DFT results

Q: What does harmonic transition-state theory on optB88-vdW//rev-vdW-DF2 give for dissociation of adsorbed HCl into Cl* and H* on Ir(111) at a Cl precoverage of 6.8 nm⁻² (lateral cell area: 1.03 nm²) (remark: the same calculation in rev-vdW-DF2 missed its lab check on clean surfaces' barriers; an adsorbed state may be short-lived)?
A: The log10 of the forward rate constant in s⁻¹ (200 °C) is 11.8, the log10 of the forward rate constant in s⁻¹ (300 °C) is 11.8 and the log10 of the forward rate constant in s⁻¹ (400 °C) is 11.9.

Task: estimate the harmonic transition-state theory on RPBE//rev-vdW-DF2 result for the surface step CH2NCH2* + O* → CH2NCH* + OH* on the (111) face of copper.
Answer: log10 of the forward rate constant in s⁻¹ (200 °C, per site at unit coverages) 3.3, log10 of the forward rate constant in s⁻¹ (300 °C, per site at unit coverages) 5.0, log10 of the forward rate constant in s⁻¹ (400 °C, per site at unit coverages) 6.2 and log10 of the backward rate constant in s⁻¹ (300 °C, per site at unit coverages) 4.1

Task: estimate the harmonic transition-state theory on rev-vdW-DF2 result for the surface step Ni(CH2CHCH2)2* + H* → Ni(CH2CHCH2)* + CH3CHCH2* on δ-Ni2Si(100) terminated by Ni, with Miller indices referred to axes b < a < c (remark: this method missed its lab check on barriers; the barrier may be far too high, as the path may not begin at the reactant's lowest pose).
Answer: log10 of the forward rate constant in s⁻¹ (200 °C, per site at unit coverages) 6.2, log10 of the forward rate constant in s⁻¹ (300 °C, per site at unit coverages) 7.4, log10 of the forward rate constant in s⁻¹ (400 °C, per site at unit coverages) 8.2 and log10 of the backward rate constant in s⁻¹ (300 °C, per site at unit coverages) 1.2

Q: What does harmonic transition-state theory on r2SCAN+rVV10//rev-vdW-DF2 give for dissociation of adsorbed BH into B* and H* on Mo(110) at a B precoverage of 23.2 nm⁻² (lateral cell area: 1.12 nm²) (remark: the same calculation in rev-vdW-DF2 missed its lab check on clean surfaces' barriers)?
A: The log10 of the forward rate constant in s⁻¹ (200 °C) is 11.9, the log10 of the forward rate constant in s⁻¹ (300 °C) is 12.1, the log10 of the forward rate constant in s⁻¹ (400 °C) is 12.2 and the log10 of the backward rate constant in s⁻¹ (300 °C, per site at unit coverages) is 7.2.

Task: estimate the harmonic transition-state theory on RPBE//rev-vdW-DF2 result for the reaction Rh(EtCp)* → Rh(cyclo[C(CHCH3)CHCHCHCH])* + H* on Rh(111).
Answer: log10 of the forward rate constant in s⁻¹ (200 °C) 1.5, log10 of the forward rate constant in s⁻¹ (300 °C) 3.4, log10 of the forward rate constant in s⁻¹ (400 °C) 4.8 and log10 of the backward rate constant in s⁻¹ (300 °C, per site at unit coverages) 8.3

Task: estimate the harmonic transition-state theory on RPBE//rev-vdW-DF2 result for Ti(CH2)Cl3* → TiCl3* + CH2* on the Si-terminated C49-TiSi2(021) surface (a < c < b).
Answer: log10 of the forward rate constant in s⁻¹ (200 °C) 9.5, log10 of the forward rate constant in s⁻¹ (300 °C) 10.1 and log10 of the forward rate constant in s⁻¹ (400 °C) 10.4

Task: estimate the harmonic transition-state theory on RPBE//rev-vdW-DF2 result for the elementary step CH2OH* + * → HCHO* + H* on Al3Ta(110) with Al termination.
Answer: log10 of the forward rate constant in s⁻¹ (200 °C) 7.0, log10 of the forward rate constant in s⁻¹ (300 °C) 8.0 and log10 of the forward rate constant in s⁻¹ (400 °C) 8.7

Task: estimate the harmonic transition-state theory on rev-vdW-DF2 result for the bond-breaking step that turns adsorbed CH3I into adsorbed CH3 plus iodine adatom on Al/Ir-terminated IrAl(110) (remark: this method missed its lab check on barriers).
Answer: log10 of the forward rate constant in s⁻¹ (200 °C) 4.4, log10 of the forward rate constant in s⁻¹ (300 °C) 5.9, log10 of the forward rate constant in s⁻¹ (400 °C) 7.0, log10 of the backward rate constant in s⁻¹ (300 °C, per site at unit coverages) -4.3 and log10 of the reaction probability per collision from the gas (300 °C) -1.8

Task: estimate the harmonic transition-state theory on RPBE//rev-vdW-DF2 result for NH3* → NH2* + H* on Ru(10-11).
Answer: log10 of the forward rate constant in s⁻¹ (200 °C) 2.3, log10 of the forward rate constant in s⁻¹ (300 °C) 4.0, log10 of the forward rate constant in s⁻¹ (400 °C) 5.2, log10 of the backward rate constant in s⁻¹ (300 °C, per site at unit coverages) 1.8 and log10 of the reaction probability per collision from the gas (300 °C) -5.4

Task: estimate the harmonic transition-state theory on RPBE//rev-vdW-DF2 result for the reaction TaCp(CO)* → Ta(Cp)* + CO* on Si-terminated TaSi2(10-12) (remark: the surface itself rearranges).
Answer: log10 of the forward rate constant in s⁻¹ (200 °C) 13.0, log10 of the forward rate constant in s⁻¹ (300 °C) 13.1 and log10 of the forward rate constant in s⁻¹ (400 °C) 13.1

Q: What does harmonic transition-state theory on r2SCAN+rVV10//rev-vdW-DF2 give for the bond-breaking step that turns adsorbed CH3CH into adsorbed CH3C plus hydrogen adatom on N/Ti-terminated TiN(100) (remark: the same calculation in rev-vdW-DF2 missed its lab check on barriers)?
A: The log10 of the forward rate constant in s⁻¹ (200 °C) is 3.8, the log10 of the forward rate constant in s⁻¹ (300 °C) is 5.5, the log10 of the forward rate constant in s⁻¹ (400 °C) is 6.7 and the log10 of the backward rate constant in s⁻¹ (300 °C, per site at unit coverages) is 9.7.

Task: estimate the harmonic transition-state theory on RPBE//rev-vdW-DF2 result for the reaction COH* → OH* + C* on the Si-terminated tetragonal WSi2(112) surface (remark: the surface itself rearranges).
Answer: log10 of the forward rate constant in s⁻¹ (200 °C) 1.4, log10 of the forward rate constant in s⁻¹ (300 °C) 3.4, log10 of the forward rate constant in s⁻¹ (400 °C) 4.8 and log10 of the backward rate constant in s⁻¹ (300 °C, per site at unit coverages) -6.9

Task: estimate the harmonic transition-state theory on optB88-vdW//rev-vdW-DF2 result for the reaction CH4* → CH3* + H* on Al/Ni-terminated NiAl(110) precovered with 8.5 CH3 per nm² (0.94 nm² cell) (remark: the same calculation in rev-vdW-DF2 missed its lab check on clean surfaces' barriers; the barrier may be too high, as the path starts above the reactants' lowest state).
Answer: log10 of the forward rate constant in s⁻¹ (200 °C) -15.0, log10 of the forward rate constant in s⁻¹ (300 °C) -10.7, log10 of the forward rate constant in s⁻¹ (400 °C) -7.6, log10 of the backward rate constant in s⁻¹ (300 °C, per site at unit coverages) 6.3 and log10 of the reaction probability per collision from the gas (300 °C, if the layer doesn't block it) -21.9

Q: What does harmonic transition-state theory on rev-vdW-DF2 give for TaNBr2_ad → TaBr2_ad + N_ad on TaN(10-11) (ε phase, N termination) (remark: this method missed its lab check on barriers; the saddle has no imaginary mode on a rigid slab)?
A: The log10 of the forward rate constant in s⁻¹ (200 °C) is -4.1, the log10 of the forward rate constant in s⁻¹ (300 °C) is -1.1, the log10 of the forward rate constant in s⁻¹ (400 °C) is 1.1 and the log10 of the backward rate constant in s⁻¹ (300 °C, per site at unit coverages) is 9.1.

Q: What does harmonic transition-state theory on optB88-vdW//rev-vdW-DF2 give for the surface reaction SiI2CH2CHCH2_ads → SiICH2CHCH2_ads + I_ads on NiSi(010) terminated by both Ni and Si atoms (axis convention b < a < c) (remark: the same calculation in rev-vdW-DF2 missed its lab check on barriers)?
A: The log10 of the forward rate constant in s⁻¹ (200 °C) is 9.9, the log10 of the forward rate constant in s⁻¹ (300 °C) is 10.3, the log10 of the forward rate constant in s⁻¹ (400 °C) is 10.6 and the log10 of the backward rate constant in s⁻¹ (300 °C, per site at unit coverages) is 8.1.

Task: estimate the harmonic transition-state theory on rev-vdW-DF2 result for the reaction SiClF2* → SiF2* + Cl* on Si-terminated hexagonal MoSi2(10-11) (remark: this method missed its lab check on barriers; the saddle has no imaginary mode on a rigid slab).
Answer: log10 of the forward rate constant in s⁻¹ (200 °C) 11.4, log10 of the forward rate constant in s⁻¹ (300 °C) 11.6, log10 of the forward rate constant in s⁻¹ (400 °C) 11.7 and log10 of the backward rate constant in s⁻¹ (300 °C, per site at unit coverages) 7.1

Task: estimate the harmonic transition-state theory on optB88-vdW//rev-vdW-DF2 result for cleavage of nitrogen from surface-bound CH3N, with CH3 and N both staying adsorbed, on θ-CuAl2(001) terminated by aluminum (remark: the same calculation in rev-vdW-DF2 missed its lab check on barriers).
Answer: log10 of the forward rate constant in s⁻¹ (200 °C) -3.6, log10 of the forward rate constant in s⁻¹ (300 °C) -0.6, log10 of the forward rate constant in s⁻¹ (400 °C) 1.6 and log10 of the backward rate constant in s⁻¹ (300 °C, per site at unit coverages) -4.2

Q: What does harmonic transition-state theory on optB88-vdW//rev-vdW-DF2 give for the elementary step CO2* + * → CO* + O* on Mo5Si3(110) with Si termination (remark: the same calculation in rev-vdW-DF2 missed its lab check on barriers)?
A: The log10 of the forward rate constant in s⁻¹ (200 °C) is 8.7, the log10 of the forward rate constant in s⁻¹ (300 °C) is 9.6, the log10 of the forward rate constant in s⁻¹ (400 °C) is 10.2, the log10 of the backward rate constant in s⁻¹ (300 °C, per site at unit coverages) is -4.0 and the log10 of the reaction probability per collision from the gas (300 °C) is -1.0.

Q: What does harmonic transition-state theory on RPBE//rev-vdW-DF2 give for the reaction IrF6* + Si* → IrF5* + SiF* on Si-terminated IrSi(011) (axes b < a < c) (remark: the path may rise further; only an estimate, as no saddle converged; further bonds break past the saddle)?
A: The log10 of the forward rate constant in s⁻¹ (200 °C, per site at unit coverages) is 9.1, the log10 of the forward rate constant in s⁻¹ (300 °C, per site at unit coverages) is 9.7, the log10 of the forward rate constant in s⁻¹ (400 °C, per site at unit coverages) is 10.2 and the log10 of the backward rate constant in s⁻¹ (300 °C, per site at unit coverages) is -8.7.

Task: estimate the harmonic transition-state theory on rev-vdW-DF2 result for the reaction AlI* + H* → Al* + HI* on Al/Sc-terminated Al3Sc(111) (remark: this method missed its lab check on barriers; only an estimate, as no saddle converged).
Answer: log10 of the forward rate constant in s⁻¹ (200 °C, per site at unit coverages) -10.3, log10 of the forward rate constant in s⁻¹ (300 °C, per site at unit coverages) -6.2, log10 of the forward rate constant in s⁻¹ (400 °C, per site at unit coverages) -3.3 and log10 of the backward rate constant in s⁻¹ (300 °C, per site at unit coverages) 6.7

Task: estimate the harmonic transition-state theory on rev-vdW-DF2 result for the elementary step SiF3N(CH3)2* + * → SiF2N(CH3)2* + F* on NiSi2(111) with Si termination (remark: this method missed its lab check on barriers; DFT didn't follow the whole path).
Answer: log10 of the forward rate constant in s⁻¹ (200 °C) 4.9, log10 of the forward rate constant in s⁻¹ (300 °C) 5.9, log10 of the forward rate constant in s⁻¹ (400 °C) 6.6, log10 of the backward rate constant in s⁻¹ (300 °C, per site at unit coverages) 3.5 and log10 of the reaction probability per collision from the gas (300 °C) -7.1

Q: What does harmonic transition-state theory on optB88-vdW//rev-vdW-DF2 give for the elementary step COH* → OH* + C* on the Ru/Si-terminated (110) surface of RuSi in the CsCl structure (remark: the same calculation in rev-vdW-DF2 missed its lab check on barriers; the surface itself rearranges)?
A: The log10 of the forward rate constant in s⁻¹ (200 °C) is 3.4, the log10 of the forward rate constant in s⁻¹ (300 °C) is 5.1 and the log10 of the forward rate constant in s⁻¹ (400 °C) is 6.2.

Q: What does harmonic transition-state theory on optB88-vdW//rev-vdW-DF2 give for the bond-breaking step that turns adsorbed Hf(NH2)Br into adsorbed Hf(NH)Br plus hydrogen adatom on Hf/N-terminated HfN(100) (remark: the same calculation in rev-vdW-DF2 missed its lab check on barriers; the program warned about an electronic state; the barrier may be too low, as DFT didn't follow the whole path)?
A: The log10 of the forward rate constant in s⁻¹ (200 °C) is 5.7, the log10 of the forward rate constant in s⁻¹ (300 °C) is 6.9, the log10 of the forward rate constant in s⁻¹ (400 °C) is 7.8 and the log10 of the backward rate constant in s⁻¹ (300 °C, per site at unit coverages) is 1.4.

Task: estimate the harmonic transition-state theory on optB88-vdW//rev-vdW-DF2 result for the surface reaction cyclo[C(CH3)(SiH3)CHCHCHCH](ads) → MeCp(ads) + SiH3(ads) on PtSi(011) with Si termination (b < a < c setting) (remark: the same calculation in rev-vdW-DF2 missed its lab check on barriers).
Answer: log10 of the forward rate constant in s⁻¹ (200 °C) -0.4, log10 of the forward rate constant in s⁻¹ (300 °C) 1.9, log10 of the forward rate constant in s⁻¹ (400 °C) 3.5, log10 of the backward rate constant in s⁻¹ (300 °C, per site at unit coverages) -4.5 and log10 of the reaction probability per collision from the gas (300 °C) -1.4

Q: What does harmonic transition-state theory on optB88-vdW//rev-vdW-DF2 give for the reaction CoF* → Co* + F* on Co(0001) (remark: the same calculation in rev-vdW-DF2 missed its lab check on barriers)?
A: The log10 of the forward rate constant in s⁻¹ (200 °C) is 5.5, the log10 of the forward rate constant in s⁻¹ (300 °C) is 6.6, the log10 of the forward rate constant in s⁻¹ (400 °C) is 7.5 and the log10 of the backward rate constant in s⁻¹ (300 °C, per site at unit coverages) is 10.1.

Task: estimate the harmonic transition-state theory on RPBE//rev-vdW-DF2 result for CH3CH* dissociation to CH3C* + H* on Si-terminated RhSi(011), a MnP-type structure indexed with b < a < c.
Answer: log10 of the forward rate constant in s⁻¹ (200 °C) -0.2, log10 of the forward rate constant in s⁻¹ (300 °C) 2.2, log10 of the forward rate constant in s⁻¹ (400 °C) 3.8 and log10 of the backward rate constant in s⁻¹ (300 °C, per site at unit coverages) 9.0

Task: estimate the harmonic transition-state theory on rev-vdW-DF2 result for Al(CH3)* → Al* + CH3* on W(110) (remark: this method missed its lab check on barriers; no saddle, as the path falls straight to the products).
Answer: log10 of the forward rate constant in s⁻¹ (200 °C) 4.8, log10 of the forward rate constant in s⁻¹ (300 °C) 5.9, log10 of the forward rate constant in s⁻¹ (400 °C) 6.7 and log10 of the backward rate constant in s⁻¹ (300 °C, per site at unit coverages) 6.7

Q: What does harmonic transition-state theory on RPBE//rev-vdW-DF2 give for the reaction Al(C2H5)Cl2* → Al(C2H5)Cl* + Cl* on Al-terminated γ-TiAl(110)?
A: The log10 of the forward rate constant in s⁻¹ (200 °C) is 10.0, the log10 of the forward rate constant in s⁻¹ (300 °C) is 10.5, the log10 of the forward rate constant in s⁻¹ (400 °C) is 10.8, the log10 of the backward rate constant in s⁻¹ (300 °C, per site at unit coverages) is 11.6 and the log10 of the reaction probability per collision from the gas (300 °C) is 0.0.

Q: What does harmonic transition-state theory on rev-vdW-DF2 give for Mo(NH2)Br* → Mo(NH2)* + Br* on the Mo/N-terminated β-Mo2N(001) surface (remark: this method missed its lab check on barriers; the program warned about an electronic state)?
A: The log10 of the forward rate constant in s⁻¹ (200 °C) is 6.9, the log10 of the forward rate constant in s⁻¹ (300 °C) is 7.9 and the log10 of the forward rate constant in s⁻¹ (400 °C) is 8.7.

Q: What does harmonic transition-state theory on optB88-vdW//rev-vdW-DF2 give for the reaction Co(CO)(NO)* → Co(CO)* + NO* on Al/Co-terminated CoAl(110) (remark: the same calculation in rev-vdW-DF2 missed its lab check on barriers; the saddle has no imaginary mode on a rigid slab)?
A: The log10 of the forward rate constant in s⁻¹ (200 °C) is 7.5, the log10 of the forward rate constant in s⁻¹ (300 °C) is 8.4, the log10 of the forward rate constant in s⁻¹ (400 °C) is 9.1 and the log10 of the backward rate constant in s⁻¹ (300 °C, per site at unit coverages) is 10.9.